short-circuited SrRuO3/BaTiO3/SrRuO3 (001) capacitor with a tetragonal P4mm film and SrO-terminated electrodes, 17 cation planes thick, ending in TiO2, cubic perovskite SrRuO3 strained to fit the film, abrupt single-domain model, with Zr in place of all the outermost cations at its top interface, polarized toward the top interface / PBEsol on r2SCAN+rVV10 geometries (remark: not checked against measurements) / change in conduction band offset at the top electrode relative to the stoichiometric interface 0.19 eV
gas-phase dissociation GaMe3(NHMe2) → GaMe3 + HNMe2 / r2SCAN-D4//ωB97X-D3(BJ) (remark: not checked against measurements) / BDE(0 K) 0.88 eV
amorphous InGaZnO4 (cooled at 3 K/ps), O atom (bonded to 1 In, 1 Ga and 1 Zn; to 1 In, 1 Ga and 2 Zn without the defect; 3.59 Å from the defect) at interstitial H (charge -1; as a hydroxyl; nearest metals Ga at 2.4 Å, Zn at 2.6 Å, Ga at 2.6 Å, In at 2.7 Å and In at 2.9 Å) / r²SCAN (remark: such values missed their lab check; a learned potential made the glass; metals trap two of the electrons, and in HSE06 such forms are almost never as stable as charge +1; includes a lasting rearrangement of the glass) / ¹⁷O quadrupolar coupling constant C_Q 4.09 MHz / asymmetry parameter of the nuclear quadrupole interaction 0.81
ZnMe2 adsorbed on α-cristobalite SiO2(101) with 4.9 single silanols per nm², coverage 0.61 per nm², intact / r2SCAN+rVV10 (remark: this method missed its lab check) / Ead (negative values indicate attraction to the surface) -0.57 eV
hexagonal gallium nitride, H(i)–Li(Ga) pair, charge -1, C3v symmetry, local vibrational mode: the 2nd highest of 6, a bend or wag of H across its bond to N, 2-fold degenerate / r²SCAN / harm. freq. 835 cm⁻¹ / ω_harm (⁶Li substituted for ⁷Li at the defect Li) 839 cm⁻¹
the aqueous equilibrium [SiO2(OH)2]²⁻ + C4H6O5 ⇌ [Si(C4H3O5)(OH)3]²⁻ + H2O, ligand, in any protonation state: L-malate / DLPNO-CCSD(T)/CBS//B3LYP-D4 plus ωB97M-V/SMD solvation with no outer waters (remark: not checked against measurements, and ωB97M-V/SMD's mean absolute error on binding constants is 8.1 log units) / log K value for the reaction at 25 °C 24.1
m-hafnia, V(O)–S(O) pair, charge +2, on the O site with 3 Hf at 2.04 to 2.14 Å / r²SCAN / QTAIM charge of a single O atom 3.1 Å away from the defect centre -1.28 e / QTAIM charge of a single O atom 3.2 Å away from the defect centre -1.28 e / mean Bader charge on 2 O atoms at 3.6 Å from the defect centre -1.32 e / QTAIM charge of a single Hf atom 3.6 Å away from the defect centre 2.62 e / mean Bader charge on 2 O atoms at 3.7 Å from the defect centre -1.31 e / QTAIM charge of a single O atom 3.9 Å away from the defect centre -1.33 e
F + Al system (two neutral atoms in free space), lowest electronic state found, spin-unrestricted / scalar-relativistic Hartree-Fock (remark: unlike r2SCAN's) / excess of α over β electrons at an interatomic distance of 0.1 Å 4
gaseous Ta(OEt)4, name: tetraethoxotantalum / ωB97M-V without VV10//ωB97X-D3(BJ) (remark: not checked against measurements) / rotationally averaged electronic polarisability in the static limit 24.9 Å^3
the reaction CH3OH* → CH3O* + H* on Ni/Si-terminated NiSi(111) / RPBE//rev-vdW-DF2 / intrinsic activation energy of the surface step, from the adsorbed reactant 0.33 eV / TS energy vs. gas-phase reactant 0.08 eV
gaseous GaCl2Br, name: bromodichlorogallium / ωB97M-V without VV10//ωB97X-D3(BJ) (remark: not checked against measurements) / rotationally averaged electronic polarisability in the static limit 11.4 Å^3
otherwise clean Si(001)-2×1, with its top layer of Ge, reaction AsH2* → AsH* + H* (decomposition of an adsorbed fragment; the group's H moves to a surface Ge atom that is three or more bonds from its site, and its As atom bonds to a surface Ge atom that is two bonds from its site) at the two atoms of one dimer (Ge-AsH2 and Ge-H), 2.36 nm² cell / r2SCAN+rVV10 (remark: not checked against measurements) / ΔEr (product at best site found) -0.38 eV
antipolar Pbca phase of HfO2 with Bi substituted on 12.5% of the cation sites and 3.12% of the O sites vacant for charge compensation, stress-free, one quasi-random Hf28Bi4O62 cell / r2SCAN+rVV10 (remark: not checked against measurements) / minimum pseudocubic lattice parameter 5.071 angstrom / middle pseudocubic lattice parameter 5.116 angstrom / longest edge of the pseudocubic cell 5.253 angstrom
hydrolytic Zr–N bond cleavage with H3O⁺ in acidic aqueous solution (oxidised zirconium nitride surface modelled as a Zr(OH)3-NHZr(OH)3 cluster), 3 further explicit waters, etchant at 1 mol/L, hydrolysis / r2SCAN-D4/SMD//B3LYP-D4 (remark: this method missed its lab check; includes the metal's uptake of water; the metal may hold too few waters; forms with a further bridge, which can be much lower, were left out) / ΔGRC relative to isolated reactants (T = 25 °C) -153.1 kJ/mol / Gibbs free energy change from the separated reactants to the product complex at 25 °C -179.5 kJ/mol
Li2RhGa (F-43m) / PBEsol (remark: not checked against measurements) / squared Drude plasma energy 43.1 eV²
orthorhombic antipolar Hf0.5Zr0.5O2 (space group No. 61, Pbca) containing cerium on 6.25% of its cation sites, clamped to the polar phase's (001) plane at -1% biaxial strain, in its own lowest orientation, one quasi-random Hf15Zr15Ce2O64 cell / HSE06 on r2SCAN+rVV10 geometries (remark: not checked against measurements) / shift of the highest occupied level from its position in the polar Pca2_1 film, using anion alignment -0.12 eV / conduction-band offset relative to the polar Pca21 film (anion-aligned) 0.00 eV
wurtzite ZnO with Be on 8.33% of the cation sites, (0001) film at -2% biaxial strain, one quasi-random Zn44Be4O48 cell, single domain / r2SCAN+rVV10 (remark: this method missed its lab check) / effective d33 of a film clamped by its substrate, along the film normal 3.78 pm/V
cyclo[CH(O)CH2CH2CHCHCH2CH2CH] adsorbed on Cu(111) / rev-vdW-DF2 / closest O(ads)–Cu(surf) contact 1.98 angstrom / closest C(ads)–Cu(surf) contact 2.06 angstrom / d_O–C of the adsorbed species 1.46 angstrom / longest carbon-carbon bond length in the adsorbate 1.55 angstrom
aluminum (Fm-3m), close-packed B-type step (triangular microfacet) on the (111) surface, unreconstructed, one layer high, from the vicinal (553) surface with terraces 10.7 Å wide / LDA on rescaled PBEsol geometries (remark: such dipoles came out smaller than the few measured ones) / step dipole moment per repeat unit (positive when it reduces the work function) -0.004 D
*CHNH → *HCN + *H over Ru(10-11) / r2SCAN+rVV10//rev-vdW-DF2 (remark: the same calculation in rev-vdW-DF2 missed its lab check) / intrinsic activation energy of the surface step, from the adsorbed reactant 1.18 eV
the gas-phase dissociative electron attachment e⁻ + ZnHEt → ZnEt⁻ + H / PBE0-D3(BJ)//ωB97X-D3(BJ) (remark: not checked against measurements) / thermodynamic threshold (T = 0 K) 2.45 eV
breaking of the Ge-Si bond in a cluster model of SiGe, Ge(OH)3-SiH3, on reaction with HF2⁻ in the aqueous phase, 3 further explicit waters, etchant at 1 mol/L, associative path / ωB97M-V/C-PCM//B3LYP-D4 (remark: this method missed its lab check; ωB97M-V's barriers for Ge and SiGe are far above those from measured etch rates) / largest free energy barrier at 25 °C measured from the reactants or any preceding minimum 156.8 kJ/mol / decadic logarithm of the Eyring–Polanyi rate per bond in s⁻¹ at 25 °C with etchant at 1 mol dm⁻³ -14.7
InAs (F-43m) with Bi on 3.12% of the As sites (5.6×10²⁰ cm⁻³), periodic array of neutral dopants, at the undoped r2SCAN+rVV10 lattice, no spin-orbit coupling / TASK on r2SCAN geometries (remark: not checked against measurements) / CB group velocity divided by that of the pristine host, corrected for supercell folding and taken at the level one electron per impurity atom would reach 1.01 / Bloch character of the unfolded conduction band at the filling level for one electron per dopant atom 97 % / contribution of bismuth orbitals to the conduction band at the hypothetical Fermi surface for one electron per dopant 1.3 % / replaced-atom character of the undoped conduction band at the energy corresponding to a filling of one electron per dopant 1.3 %
LuRhSn (P-62m), r2SCAN structure / r2SCAN + spin-orbit coupling + Boltzmann transport with a constant mean free path (remark: the same calculation in r2SCAN missed its lab check) / ordinary Hall coefficient R0 at 295 K in a weak field parallel to a (negative for electron-like carriers) 1.03 ×10⁻¹⁰ m³/C / ordinary part of the weak-field Hall coefficient at 295 K for H//c (RH < 0 if electron-like) 7.43 ×10⁻¹⁰ m³/C / orientationally averaged weak-field ordinary Hall coefficient at 295 K 3.17 ×10⁻¹⁰ m³/C
(0001) plane of graphite, one impact of a neutral 48 eV Ar atom, incident along the normal, on a line that passes 0.70 Å from C at the top and 0.72 Å from C at the top, slab at 0 K, depths below the host's highest atom, negative above it / r2SCAN molecular dynamics (remark: one trajectory, not a mean) / kinetic energy (KE) of the bombarding particle after 0.9 fs 48.02 eV / kinetic energy (KE) of the bombarding particle after 5.1 fs 47.67 eV / kinetic energy (KE) of the bombarding particle after 9.4 fs 44.87 eV / kinetic energy (KE) of the bombarding particle after 14.1 fs 33.43 eV / kinetic energy (KE) of the bombarding particle after 17.3 fs 21.27 eV / kinetic energy (KE) of the bombarding particle after 21.5 fs 9.80 eV
gas-phase dissociation ZrCpBr3⁺ → ZrCpBr2⁺ + Br / ωB97M-V//ωB97X-D3(BJ) (remark: not checked against measurements) / 0 K dissociation energy 1.58 eV
S in place of an interfacial Al atom in the Al3Sc(111)/Ti(0001) coincidence cell, one solute atom per 0.87 nm², matched at 1:4 surface cells, rotated by 0°, Ti strained by -1.6% and -1.6% / r²SCAN (remark: not checked against measurements; an idealized interface, with no sites tried inside the Ti; the conductor would break within itself first) / free-surface segregation energy from a substitutional site in bulk Al3Sc (negative if bound), solute on the Al3Sc fracture surface -1.89 eV
vacuum-separated Hf0.5Zr0.5O2 (101) slab containing 12 cation planes and constructed from the non-centrosymmetric orthorhombic structure (space group Pca2_1), polar axis c, Hf and Zr in alternate planes, with 3 H2O taken up on each face and 1 × (H⁺ taken off on the positive face and H⁺ added on the negative face) per 37 Å² cell / r2SCAN+rVV10 (remark: not checked against measurements) / ⟨d_bond⟩ in cation layer 1 from the P+ face 2.104 angstrom / ⟨d_bond⟩ in cation layer 2 from the P+ face 2.167 angstrom / ⟨d_bond⟩ in cation layer 3 from the P+ face 2.139 angstrom / ⟨d_bond⟩ in cation layer 4 from the P+ face 2.141 angstrom / ⟨d_bond⟩ in cation layer 5 from the P+ face 2.140 angstrom / ⟨d_bond⟩ in cation layer 6 from the P+ face 2.140 angstrom
C dangling bond (backed by three C, a C on a Si site of the top layer) with P in place of the C near the interface of SiO2 on the polar faces of 4H-SiC (model 4), 1.1 Å into the 4H-SiC from interface 1, the Si face, (0001), of 4H-SiC against SiO2 / TASK (remark: one site in one model; the same calculation in HSE06 missed its lab check) / +1/0 CTL referenced to the 4H-SiC VBM 0.37 eV
alpha-silicon nitride, C(Si), on the 6c site with 4 N neighbours at a mean 1.74 Å / HSE06 (remark: this charge state isn't settled) / nearest-neighbour C–N distance, charge state 0 1.50 angstrom / C off-site displacement, q = 0 0.08 angstrom / nearest-neighbour C–N distance, charge state -1 1.42 angstrom / C off-site displacement, q = -1 0.54 angstrom / nearest-neighbour C–N distance, charge state -2 1.47 angstrom / C off-site displacement, q = -2 1.07 angstrom
Ge-alloyed polar Pca2₁ ZrO2 with Ge on 9.38% of cation sites, stress-free, one quasi-random Zr29Ge3O64 cell, single domain, axis 1 the long one and 3 along the polarization as counted from fluorite / r²SCAN (remark: not checked against measurements; the polar phase is strongly distorted; uncertain, as one strain is very soft) / piezoelectric modulus d33 -5.0 pm/V / piezoelectric modulus d31 -6.6 pm/V / piezoelectric modulus d32 -3.6 pm/V / piezoelectric modulus d15 -21.6 pm/V / piezoelectric modulus d24 27.6 pm/V
BN/In2Te3 heterobilayer with polar α-In2Se3-type In2Te3, √3×√3 on 1×1 cells, rotated by 30°, the polar layer strained to fit, the polar layer's dipole towards BN, which lies on its fourfold side / r2SCAN+rVV10 (remark: not checked against measurements) / calculated E_gap 1.01 eV